Cd4Hg2MgZnTe8 in P1, triclinic by GW (G0W0 from PBEsol) → calculated band gap 1.0 eV
Ti4TaRu5 in P4/mmm by AM05 → calculated band gap 0.0 eV
(001)-oriented Nb8Pd surface in Fmmm, orthorhombic, slab thickness = 20.6 Å by hybrid DFT (HSE06) → calculated band gap 0.0 eV
InAl2PSb2 in P3m1, (11-20) surface, 8.5 Å film by hybrid DFT (HSE06) → calculated band gap 1.4 eV